Relaxed structures from a DFT study of these cases:
- an S vacancy with added F near the interface of amorphous Al2O3 on monolayer MoS2
- an S vacancy near the interface of amorphous Al2O3 on monolayer MoS2

They can include metastable forms and reference structures, such as a clean host or a free molecule. Learned potentials proposed many of the starting structures, and made any amorphous part.

A periodic cell (Al60FH8Mo16O94S32, charge +1), relaxed in r2SCAN+rVV10:
211
Lattice="12.6898 0 0 0 10.9897 0 0 0 19.6064" pbc="T T T"
S 3.489 1.626 1.474
S 6.657 1.628 1.471
S 9.826 1.629 1.489
S 1.882 4.368 1.505
S 5.066 4.367 1.464
S 8.241 4.376 1.474
S 11.417 4.375 1.482
S 0.308 7.123 1.459
S 3.486 7.114 1.455
S 6.658 7.125 1.469
S 9.822 7.133 1.474
S 1.911 9.862 1.482
S 5.072 9.868 1.469
S 8.242 9.875 1.476
S 11.388 9.877 1.489
S 0.277 1.64 1.552
Mo 1.9 0.712 3.028
Mo 5.072 0.71 3.025
Mo 8.233 0.713 3.034
Mo 3.484 3.458 3.034
Mo 6.651 3.461 3.027
Mo 9.825 3.47 3.037
Mo 1.901 6.208 3.018
Mo 5.068 6.198 3.012
Mo 8.236 6.209 3.024
Mo 11.412 6.215 3.022
Mo 3.492 8.939 3.023
Mo 0.298 8.955 3.017
Mo 6.656 8.958 3.025
Mo 9.82 8.961 3.042
Mo 11.398 0.704 3.061
Mo 0.3 3.476 3.076
S 1.891 9.854 4.534
S 0.314 1.624 4.607
S 3.493 1.621 4.575
S 6.648 1.631 4.587
S 9.813 1.639 4.588
S 1.91 4.392 4.598
S 5.071 4.376 4.583
S 8.232 4.381 4.586
S 11.398 4.404 4.583
S 0.315 7.128 4.57
S 3.492 7.107 4.562
S 6.647 7.122 4.578
S 9.826 7.126 4.579
S 5.068 9.867 4.575
S 8.231 9.873 4.593
S 11.412 9.855 4.598
H 2.229 10.826 6.536
F 3.27 8.878 6.574
H 8.348 7.005 6.792
H 9.03 2.064 7.107
H 3.232 2.343 7.325
O 11.417 3.517 7.295
O 2.268 2.665 7.365
O 2.301 0.006 7.482
O 11.643 6.576 7.679
O 8.539 6.921 7.736
O 10.594 9.171 7.686
O 12.364 0.662 7.813
O 4.77 2.056 7.779
O 0.785 8.86 7.791
O 9.469 1.663 7.862
O 6.693 4.569 8.015
O 1.079 5.332 8.049
O 3.902 4.799 8.117
Al 12.014 4.901 8.113
Al 1.351 1.339 8.239
Al 11.265 2.041 8.162
Al 10.259 7.561 8.21
Al 2.642 9.288 8.159
Al 12.087 9.883 8.189
Al 0.833 7.137 8.339
Al 5.297 3.618 8.415
O 4.711 9.935 8.441
Al 2.245 4.089 8.472
Al 7.158 6.085 8.64
O 5.657 7.142 8.607
O 2.681 7.476 8.559
Al 5.246 0.63 8.696
Al 4.012 6.409 8.827
O 6.898 1.108 9.152
O 0.501 2.772 9.228
Al 8.617 1.435 9.435
Al 5.602 8.747 9.381
O 2.36 1.124 9.693
O 11.575 4.84 9.849
O 10.864 1.95 9.924
O 10.114 7.253 9.915
O 0.219 7.33 10.004
O 12.099 9.948 9.989
O 2.211 9.677 10.144
O 9.409 0.035 10.178
O 5.305 3.4 10.213
O 2.669 3.771 10.164
O 7.631 6.195 10.346
O 6.955 9.331 10.302
O 4.906 0.581 10.508
O 3.832 6.13 10.584
Al 1.645 2.411 10.671
O 8.071 2.596 10.674
Al 11.802 3.286 10.677
Al 11.22 0.296 10.811
Al 11.539 6.413 10.757
Al 3.185 0.118 10.907
Al 6.258 1.928 10.884
O 4.688 8.591 10.891
Al 0.656 8.854 10.874
Al 4.053 4.431 11.148
Al 8.29 10.11 11.132
O 0.144 0.971 11.391
Al 8.959 7.174 11.351
Al 3.496 7.542 11.641
O 0.523 3.266 11.844
Al 6.869 5.622 11.82
Al 5.679 9.96 11.764
O 9.229 8.851 11.9
O 7.105 0.194 12.02
Al 8.883 3.152 12.101
O 10.601 3.548 12.051
O 10.268 6.246 12.115
O 1.829 7.935 12.094
O 2.628 1.681 12.162
O 5.365 4.949 12.344
O 12.605 5.722 12.252
O 12.128 8.467 12.322
O 3.946 10.361 12.417
O 10.674 10.857 12.512
O 5.916 2.29 12.652
O 7.753 4.34 12.726
O 2.914 4.381 12.659
O 7.764 6.82 12.775
Al 0.797 1.554 12.927
Al 1.041 4.454 13.105
Al 10.986 4.965 13.109
Al 0.518 7.195 13.118
Al 10.632 9.142 13.074
O 8.86 1.829 13.237
O 6.243 9.041 13.213
O 4.06 7.136 13.337
Al 7.125 1.259 13.645
Al 3.239 2.715 13.637
Al 10.358 1.074 13.726
Al 6.126 3.824 13.722
O 1.441 0.037 13.796
Al 3.182 10.836 13.868
Al 3.434 5.6 14.036
O 12.042 1.565 14.098
Al 8.141 5.747 14.136
O 1.608 5.904 14.143
O 1.508 2.874 14.155
Al 4.949 8.405 14.191
O 12.224 4.375 14.321
O 9.683 4.837 14.337
O 4.373 3.886 14.515
O 9.513 8.656 14.508
O 3.772 1.299 14.678
O 12.151 7.176 14.662
Al 7.535 9.146 14.784
O 6.999 10.911 14.828
O 6.916 2.626 14.858
O 6.591 5.263 14.85
O 3.681 9.501 14.939
O 11.75 9.766 14.896
Al 0.281 10.982 15.102
O 9.824 0.45 15.238
Al 12.636 2.859 15.396
O 6.067 8.25 15.525
Al 0.102 5.672 15.669
O 3.683 5.872 15.845
O 8.497 6.592 15.757
Al 10.158 7.16 15.786
Al 12.585 8.396 15.984
Al 9.959 4.378 16.059
Al 10.073 9.821 16.051
O 10.85 2.846 16.244
O 0.542 1.317 16.267
Al 4.48 4.341 16.271
O 1.166 9.671 16.254
Al 4.127 1.449 16.426
O 11.057 5.709 16.417
O 0.722 4.145 16.491
Al 2.914 9.54 16.521
O 8.292 9.637 16.464
Al 7.073 2.772 16.621
Al 7.143 5.53 16.63
O 1.018 7.033 16.627
Al 7.114 0.036 16.672
Al 9.895 1.427 16.697
O 8.39 4.152 16.815
O 10.955 8.379 16.789
O 5.78 1.328 16.913
O 3.406 3.026 16.852
O 5.958 4.105 17.098
Al 2.682 6.631 17.136
O 3.06 0.21 17.227
O 8.208 1.456 17.175
Al 5.614 8.098 17.216
O 3.68 8.161 17.346
O 10.618 0.031 17.507
Al 2.012 3.838 17.628
Al 1.4 0.784 17.68
O 6.371 6.674 17.721
O 5.997 9.807 17.723
H 11.393 10.918 18.088
O 2.645 5.309 18.247
H 5.413 10.278 18.327
O 1.55 2.367 18.566
H 0.471 9.892 18.78
O 0.403 10.849 18.756
H 0.949 2.395 19.33

A periodic cell (Al60FH8Mo16O94S32, charge +1), relaxed in r2SCAN+rVV10:
211
Lattice="12.6898 0 0 0 10.9897 0 0 0 19.6064" pbc="T T T"
S 0.097 7.269 1.447
S 3.276 7.262 1.447
S 0.087 1.778 1.535
S 3.293 1.763 1.484
S 6.451 1.77 1.467
S 9.622 1.77 1.478
S 1.678 4.503 1.494
S 4.857 4.513 1.461
S 8.03 4.517 1.46
S 11.211 4.514 1.469
S 6.444 7.267 1.46
S 9.615 7.277 1.46
S 1.713 10.006 1.504
S 4.871 10.009 1.472
S 8.036 10.015 1.468
S 11.192 10.02 1.476
Mo 11.2 0.847 3.047
Mo 1.7 0.856 3.038
Mo 4.872 0.851 3.029
Mo 8.029 0.855 3.025
Mo 3.284 3.6 3.032
Mo 6.443 3.604 3.02
Mo 9.618 3.612 3.023
Mo 4.855 6.347 3.015
Mo 1.685 6.351 3.002
Mo 8.027 6.352 3.007
Mo 11.205 6.354 3.008
Mo 0.088 9.094 3.016
Mo 3.29 9.081 3.024
Mo 6.456 9.091 3.024
Mo 9.618 9.104 3.028
Mo 0.092 3.615 3.063
S 3.261 7.256 4.543
S 1.683 9.99 4.55
S 0.106 1.772 4.601
S 3.297 1.763 4.575
S 6.45 1.776 4.582
S 9.611 1.781 4.577
S 1.699 4.532 4.588
S 4.867 4.524 4.58
S 8.027 4.526 4.572
S 11.19 4.542 4.576
S 0.101 7.265 4.56
S 6.446 7.258 4.569
S 9.62 7.268 4.561
S 4.872 10.004 4.583
S 8.033 10.014 4.585
S 11.204 10.002 4.589
H 2.002 10.527 6.624
F 4.544 6.664 6.656
H 8.505 6.833 6.788
H 9.24 2.076 7.128
H 3.32 2.296 7.301
O 2.349 2.599 7.347
O 11.522 3.509 7.293
O 2.424 10.851 7.434
O 11.769 6.572 7.68
O 8.68 6.8 7.738
O 10.664 9.13 7.669
O 12.477 0.609 7.807
O 4.846 1.958 7.765
O 9.627 1.663 7.905
O 0.873 8.882 7.858
O 6.779 4.493 8.052
O 3.977 4.649 8.132
Al 12.126 4.893 8.107
O 1.196 5.319 8.066
Al 1.473 1.259 8.202
Al 11.457 2.053 8.227
Al 10.356 7.521 8.208
Al 12.128 9.855 8.222
Al 4.185 6.411 8.346
Al 0.946 7.132 8.339
Al 5.372 3.531 8.408
O 2.813 7.556 8.408
Al 2.329 4.034 8.473
Al 2.679 9.347 8.501
O 4.667 9.826 8.486
Al 5.301 0.546 8.706
Al 7.281 6.011 8.667
O 5.852 7.096 8.734
O 6.965 1.027 9.131
O 0.551 2.691 9.169
Al 8.676 1.394 9.412
Al 5.648 8.664 9.461
O 2.462 1.073 9.664
O 11.665 4.831 9.843
O 10.223 7.247 9.921
O 10.973 1.925 9.982
O 0.335 7.311 10.013
O 12.142 9.905 10.015
O 9.476 0.017 10.186
O 5.338 3.319 10.202
O 2.685 3.695 10.172
O 7.001 9.323 10.331
O 2.27 9.666 10.263
O 3.846 6.116 10.426
O 7.799 6.108 10.359
O 4.976 0.53 10.509
Al 1.65 2.324 10.643
O 8.116 2.548 10.664
Al 11.817 3.309 10.721
Al 11.297 0.269 10.828
Al 11.636 6.407 10.762
Al 6.307 1.881 10.891
Al 0.709 8.83 10.929
Al 3.258 0.144 10.982
O 4.751 8.558 10.97
Al 4.084 4.455 11.06
Al 8.353 10.094 11.141
O 0.271 0.896 11.387
Al 9.048 7.15 11.35
Al 3.549 7.438 11.585
O 0.554 3.215 11.832
Al 6.943 5.598 11.802
Al 5.746 9.921 11.804
O 9.295 8.832 11.903
O 7.165 0.167 12.044
O 2.688 1.644 12.147
Al 8.914 3.122 12.096
O 10.621 3.563 12.059
O 10.361 6.255 12.129
O 1.897 7.877 12.118
O 12.677 5.687 12.249
O 5.422 4.928 12.271
O 12.196 8.435 12.341
O 4.048 10.383 12.465
O 10.746 10.833 12.521
O 2.963 4.371 12.633
O 5.96 2.262 12.653
O 7.795 4.31 12.734
O 7.829 6.796 12.767
Al 0.863 1.514 12.933
Al 1.098 4.415 13.088
Al 11.033 4.963 13.126
Al 0.589 7.154 13.133
Al 10.693 9.114 13.09
O 8.911 1.808 13.242
O 6.313 9 13.25
O 4.118 7.078 13.324
Al 3.305 2.695 13.606
Al 10.407 1.048 13.729
Al 7.17 1.238 13.657
Al 6.171 3.809 13.702
O 1.507 0.007 13.813
Al 3.248 10.806 13.906
Al 3.469 5.57 14.035
O 12.095 1.538 14.088
O 1.568 2.845 14.133
Al 8.18 5.736 14.142
O 1.648 5.856 14.162
Al 4.989 8.35 14.19
O 12.269 4.341 14.315
O 9.727 4.84 14.344
O 4.419 3.876 14.496
O 9.563 8.626 14.519
O 3.821 1.288 14.688
O 12.203 7.143 14.664
O 6.626 5.249 14.842
Al 7.56 9.122 14.793
O 7.033 10.894 14.843
O 6.954 2.612 14.856
O 11.8 9.733 14.892
O 3.724 9.455 14.957
Al 0.332 10.948 15.104
O 9.868 0.417 15.234
Al 12.68 2.832 15.387
O 6.096 8.219 15.543
Al 0.154 5.642 15.666
O 8.529 6.575 15.767
Al 10.196 7.133 15.79
O 3.721 5.846 15.852
Al 12.628 8.364 15.988
Al 10.003 4.354 16.06
Al 10.108 9.791 16.056
O 10.888 2.817 16.233
O 0.584 1.293 16.258
Al 4.526 4.318 16.259
O 1.206 9.645 16.27
Al 4.166 1.43 16.435
O 11.103 5.683 16.419
O 0.766 4.113 16.485
Al 2.954 9.509 16.538
O 8.327 9.612 16.469
Al 7.113 2.752 16.619
Al 7.181 5.511 16.632
O 1.063 7.006 16.632
Al 7.15 0.013 16.683
Al 9.932 1.4 16.691
O 8.431 4.131 16.813
O 10.998 8.353 16.792
O 5.818 1.308 16.924
O 3.449 3.009 16.855
O 5.999 4.085 17.093
Al 2.723 6.602 17.147
O 3.093 0.189 17.234
O 8.247 1.435 17.171
Al 5.651 8.071 17.233
O 3.719 8.133 17.369
O 10.645 0.005 17.509
Al 2.052 3.815 17.629
Al 1.428 0.764 17.678
O 6.414 6.648 17.735
O 6.035 9.783 17.74
H 11.432 10.906 18.078
O 2.674 5.284 18.261
H 5.451 10.254 18.345
O 1.569 2.348 18.566
O 0.394 10.848 18.737
H 0.452 9.891 18.764
H 0.93 2.394 19.298

A periodic cell (Al60FH8Mo16O94S32, charge +1), relaxed in r2SCAN+rVV10:
211
Lattice="12.6898 0 0 0 10.9897 0 0 0 19.6064" pbc="T T T"
S 9.702 1.774 1.448
S 8.117 4.499 1.442
S 11.311 4.519 1.437
S 0.237 7.26 1.429
S 9.726 7.288 1.402
S 11.278 10.036 1.429
S 0.17 1.816 1.51
S 3.392 1.79 1.493
S 6.533 1.79 1.499
S 4.973 4.515 1.544
S 1.775 4.571 1.515
S 6.517 7.265 1.485
S 1.838 10.027 1.478
S 4.916 10.016 1.515
S 8.096 10.02 1.454
S 3.459 7.237 1.651
Mo 1.767 0.889 3.019
Mo 8.133 0.854 3.021
Mo 11.287 0.863 3.012
Mo 9.724 3.615 3.004
Mo 8.175 6.356 2.973
Mo 11.301 6.368 2.971
Mo 0.177 9.114 2.972
Mo 6.545 9.107 3.049
Mo 9.714 9.111 2.989
Mo 4.954 0.86 3.068
Mo 0.184 3.642 3.057
Mo 3.331 3.613 3.071
Mo 6.591 3.611 3.082
Mo 1.751 6.401 3.067
Mo 3.327 9.133 3.088
Mo 5.069 6.263 3.152
F 2.835 7.638 4.448
S 9.744 7.283 4.534
S 1.7 10.066 4.542
S 3.342 1.748 4.596
S 6.578 1.747 4.609
S 0.171 1.795 4.59
S 9.72 1.785 4.566
S 8.191 4.549 4.584
S 1.757 4.573 4.618
S 11.28 4.57 4.562
S 0.132 7.302 4.558
S 6.704 7.291 4.566
S 4.948 9.998 4.629
S 8.156 10.02 4.582
S 11.293 10.017 4.554
S 4.917 4.353 4.71
S 4.362 6.061 5.587
H 1.968 10.531 6.603
H 8.415 6.935 6.779
H 9.238 2.144 7.154
H 3.332 2.299 7.306
O 2.354 2.597 7.327
O 11.478 3.498 7.3
O 2.398 10.839 7.415
O 10.642 9.119 7.628
O 11.726 6.564 7.68
O 8.594 6.851 7.726
O 12.466 0.604 7.812
O 4.811 1.99 7.767
O 0.85 8.864 7.846
O 9.6 1.669 7.909
O 6.705 4.514 8.003
Al 12.079 4.88 8.109
O 1.152 5.312 8.06
Al 1.47 1.256 8.192
Al 11.436 2.04 8.222
O 3.921 4.721 8.161
Al 10.309 7.535 8.193
Al 12.089 9.843 8.211
Al 0.864 7.115 8.302
O 2.826 7.526 8.302
Al 5.326 3.549 8.44
O 4.64 9.84 8.445
Al 2.236 3.987 8.498
Al 2.633 9.333 8.473
Al 7.2 6.025 8.626
O 5.693 7.081 8.62
Al 5.249 0.564 8.703
Al 4.032 6.36 8.806
O 6.917 1.037 9.123
O 0.599 2.721 9.133
Al 8.63 1.385 9.395
Al 5.619 8.679 9.4
O 2.46 1.061 9.649
O 11.641 4.827 9.848
O 10.178 7.221 9.9
O 11.021 1.917 9.984
O 0.327 7.292 10.002
O 12.105 9.873 9.995
O 9.46 0.033 10.168
O 5.322 3.333 10.221
O 2.671 3.702 10.186
O 2.262 9.608 10.235
O 7.684 6.146 10.327
O 6.987 9.309 10.259
O 4.947 0.499 10.513
Al 1.649 2.306 10.645
O 8.098 2.547 10.646
O 3.756 6.12 10.552
Al 11.801 3.318 10.74
Al 11.329 0.261 10.821
Al 11.606 6.411 10.76
Al 6.285 1.873 10.89
O 4.748 8.519 10.922
Al 0.67 8.831 10.909
Al 3.212 0.11 10.963
Al 4.047 4.401 11.128
Al 8.326 10.091 11.092
Al 9.002 7.138 11.327
O 0.306 0.848 11.386
Al 3.504 7.522 11.664
O 0.54 3.201 11.835
Al 6.904 5.587 11.801
Al 5.718 9.912 11.774
O 9.249 8.824 11.865
O 7.137 0.156 12.005
Al 8.892 3.107 12.086
O 10.597 3.552 12.061
O 10.316 6.237 12.11
O 2.691 1.634 12.154
O 1.844 7.914 12.152
O 5.384 4.933 12.298
O 12.642 5.68 12.25
O 12.132 8.396 12.311
O 3.992 10.314 12.441
O 10.738 10.817 12.504
O 5.947 2.252 12.65
O 7.771 4.3 12.713
O 2.937 4.354 12.658
O 7.804 6.783 12.75
Al 0.843 1.499 12.926
Al 10.639 9.096 13.042
Al 1.069 4.403 13.093
Al 11.007 4.958 13.12
Al 0.541 7.149 13.137
O 8.894 1.785 13.221
O 6.287 9 13.224
O 4.086 7.1 13.348
Al 7.157 1.227 13.647
Al 3.28 2.68 13.627
Al 10.394 1.03 13.716
Al 6.157 3.798 13.708
O 1.494 0.002 13.824
Al 3.231 10.797 13.893
Al 3.45 5.567 14.04
O 12.078 1.527 14.085
O 1.544 2.832 14.14
Al 8.165 5.734 14.132
O 1.623 5.854 14.156
Al 4.986 8.366 14.198
O 12.247 4.333 14.312
O 9.705 4.828 14.339
O 4.408 3.861 14.501
O 9.545 8.631 14.49
O 3.817 1.272 14.681
O 12.17 7.136 14.668
O 6.952 2.603 14.849
O 6.617 5.241 14.837
Al 7.562 9.12 14.782
O 7.024 10.886 14.83
O 11.793 9.729 14.914
O 3.723 9.464 14.961
Al 0.322 10.943 15.115
O 9.855 0.412 15.226
Al 12.663 2.822 15.385
O 6.1 8.22 15.535
Al 0.137 5.633 15.667
O 3.709 5.84 15.845
O 8.522 6.575 15.751
Al 10.193 7.12 15.781
Al 12.614 8.362 15.993
Al 10.107 9.784 16.042
Al 9.989 4.343 16.055
O 10.877 2.81 16.229
O 0.572 1.289 16.264
Al 4.515 4.312 16.261
O 1.201 9.637 16.279
Al 4.163 1.421 16.43
O 11.089 5.669 16.419
O 0.754 4.106 16.48
Al 2.949 9.508 16.54
O 8.325 9.606 16.457
Al 7.106 2.744 16.613
Al 7.173 5.505 16.626
O 1.048 6.998 16.625
Al 7.148 0.005 16.671
Al 9.925 1.39 16.685
O 3.441 3 16.844
O 8.421 4.127 16.809
O 10.979 8.34 16.79
O 5.815 1.3 16.915
O 5.991 4.077 17.088
Al 2.713 6.599 17.141
O 3.091 0.186 17.233
O 8.241 1.429 17.166
Al 5.651 8.065 17.226
O 3.714 8.127 17.361
O 10.645 10.988 17.499
Al 2.046 3.81 17.618
Al 1.429 0.764 17.68
O 6.405 6.639 17.726
O 6.032 9.777 17.731
H 11.423 10.9 18.079
O 2.67 5.278 18.249
H 5.451 10.25 18.338
O 1.583 2.347 18.563
H 0.463 9.887 18.758
O 0.411 10.845 18.75
H 0.948 2.388 19.301

A periodic cell (Al60FH8Mo16O94S32, charge +3), relaxed in r2SCAN+rVV10:
211
Lattice="12.6898 0 0 0 10.9897 0 0 0 19.6064" pbc="T T T"
S 11.008 4.452 1.444
S 3.105 7.212 1.418
S 6.251 7.183 1.446
S 9.421 7.199 1.443
S 12.615 7.181 1.407
S 7.845 9.961 1.449
S 11.023 9.951 1.431
S 3.124 1.726 1.488
S 6.264 1.748 1.501
S 9.426 1.712 1.463
S 12.604 1.721 1.483
S 7.821 4.444 1.482
S 1.483 4.466 1.454
S 4.699 4.469 1.519
S 1.568 9.957 1.463
S 4.669 9.98 1.457
Mo 1.519 0.798 3.016
Mo 7.848 0.792 3.029
Mo 11.026 0.784 3.008
Mo 9.437 3.55 3.025
Mo 3.058 3.568 3.047
Mo 12.591 3.556 3.029
Mo 1.505 6.298 2.962
Mo 4.664 6.323 3.005
Mo 7.839 6.288 3.019
Mo 11.029 6.289 2.991
Mo 3.108 9.032 2.992
Mo 6.257 9.028 3.004
Mo 9.442 9.039 2.999
Mo 12.627 9.022 2.971
Mo 4.689 0.804 3.05
Mo 6.282 3.557 3.104
F 3.076 7.235 4.209
S 12.643 7.206 4.536
S 1.511 9.917 4.529
S 11.045 9.935 4.55
S 3.086 1.705 4.577
S 6.284 1.689 4.616
S 9.45 1.704 4.572
S 12.607 1.71 4.574
S 1.463 4.502 4.563
S 4.588 4.512 4.648
S 7.889 4.478 4.612
S 11.015 4.485 4.568
S 6.245 7.223 4.568
S 9.45 7.213 4.551
S 4.667 9.925 4.579
S 7.854 9.935 4.568
S 3.888 5.673 6.315
H 2.056 10.521 6.562
H 8.531 6.896 6.803
H 9.341 2.056 7.106
O 2.487 2.635 7.29
O 11.564 3.534 7.294
H 3.501 2.37 7.357
O 2.503 10.836 7.363
O 4.868 1.993 7.748
O 11.748 6.633 7.689
O 10.696 9.186 7.653
O 12.579 0.641 7.805
O 3.867 4.979 7.787
O 8.666 6.868 7.761
O 0.914 8.892 7.838
O 9.704 1.705 7.926
O 1.158 5.355 8.03
Al 1.602 1.266 8.138
O 6.858 4.473 8.074
Al 12.068 4.948 8.101
Al 11.544 2.076 8.215
Al 10.35 7.613 8.237
Al 12.161 9.889 8.214
Al 0.872 7.151 8.297
O 2.903 7.56 8.299
O 4.752 9.838 8.425
Al 2.113 3.948 8.464
Al 2.681 9.354 8.462
Al 6.022 3.06 8.583
O 5.808 7.093 8.625
Al 5.269 0.551 8.685
Al 7.309 6.019 8.674
O 6.951 1.377 8.948
Al 4.141 6.483 8.867
O 0.741 2.758 9.075
Al 8.736 1.463 9.415
Al 5.75 8.71 9.398
O 2.594 1.088 9.602
O 11.688 4.863 9.849
O 10.244 7.284 9.941
O 11.133 1.962 9.98
O 0.393 7.321 9.999
O 12.189 9.908 9.995
O 2.838 3.757 10.051
O 9.511 0.087 10.171
O 7.086 9.407 10.25
O 2.343 9.645 10.217
O 5.46 3.279 10.263
O 7.764 6.182 10.37
O 5.075 0.498 10.491
O 3.877 6.109 10.542
Al 1.783 2.35 10.61
O 8.164 2.549 10.709
Al 11.444 0.302 10.828
Al 11.856 3.376 10.775
Al 11.675 6.455 10.787
O 4.851 8.516 10.901
Al 0.753 8.855 10.911
Al 3.295 0.134 10.953
Al 6.351 1.845 11.061
Al 4.174 4.385 11.116
Al 8.432 10.138 11.145
O 0.428 0.886 11.352
Al 9.089 7.19 11.387
Al 3.613 7.523 11.68
O 0.657 3.252 11.772
Al 6.997 5.618 11.848
Al 5.795 9.927 11.781
O 9.336 8.876 11.932
O 7.189 0.232 11.998
O 2.809 1.677 12.1
Al 8.97 3.136 12.143
O 10.675 3.574 12.099
O 10.394 6.26 12.133
O 1.948 7.921 12.124
O 0.033 5.699 12.24
O 5.476 4.942 12.3
O 12.23 8.417 12.305
O 4.078 10.342 12.421
O 10.828 10.865 12.493
O 3.046 4.353 12.619
O 5.966 2.265 12.758
O 7.841 4.317 12.756
O 7.889 6.814 12.797
Al 0.945 1.53 12.901
Al 1.166 4.424 13.076
Al 0.646 7.16 13.127
Al 10.778 9.151 13.117
Al 11.087 4.998 13.154
O 6.37 9.036 13.225
O 8.96 1.802 13.259
O 4.196 7.107 13.349
Al 3.388 2.698 13.615
Al 10.479 1.062 13.724
Al 7.233 1.267 13.734
O 1.592 0.03 13.783
Al 6.231 3.838 13.767
Al 3.327 10.807 13.892
Al 3.546 5.576 14.048
O 12.168 1.558 14.053
O 1.639 2.851 14.101
O 1.732 5.866 14.124
Al 8.242 5.769 14.185
Al 5.086 8.376 14.211
O 12.339 4.355 14.307
O 9.781 4.859 14.367
O 4.475 3.894 14.525
O 9.617 8.65 14.536
O 12.273 7.14 14.65
O 3.896 1.288 14.682
Al 7.66 9.137 14.822
O 11.878 9.73 14.82
O 7.041 2.647 14.901
O 6.686 5.278 14.872
O 7.105 10.9 14.862
O 3.81 9.473 14.954
Al 0.404 10.954 15.064
O 9.951 0.426 15.233
Al 0.049 2.839 15.37
O 6.193 8.236 15.549
Al 0.21 5.649 15.673
O 8.591 6.599 15.804
Al 10.254 7.153 15.828
O 3.783 5.862 15.861
Al 0.013 8.37 15.956
Al 10.059 4.371 16.086
Al 10.168 9.813 16.079
O 0.64 1.295 16.227
O 10.949 2.833 16.223
O 1.271 9.655 16.23
Al 4.57 4.333 16.301
Al 4.229 1.436 16.439
O 11.168 5.701 16.431
O 0.828 4.118 16.471
Al 3.017 9.52 16.527
O 8.4 9.632 16.5
O 1.127 7.013 16.619
Al 7.217 0.027 16.71
Al 9.998 1.416 16.691
Al 7.178 2.772 16.666
Al 7.237 5.53 16.672
O 11.088 8.386 16.782
O 5.881 1.322 16.939
O 3.5 3.007 16.872
O 8.493 4.156 16.854
O 6.053 4.104 17.122
O 3.147 0.197 17.23
O 8.316 1.449 17.185
Al 2.783 6.614 17.152
Al 5.716 8.09 17.239
O 3.779 8.149 17.366
O 10.709 0.023 17.513
Al 2.097 3.818 17.631
Al 1.477 0.769 17.654
O 6.091 9.802 17.75
O 6.465 6.67 17.765
H 11.501 10.927 18.076
O 2.73 5.287 18.263
H 5.469 10.287 18.303
O 1.577 2.353 18.56
H 0.47 9.873 18.642
O 0.445 10.831 18.703
H 0.862 2.409 19.214
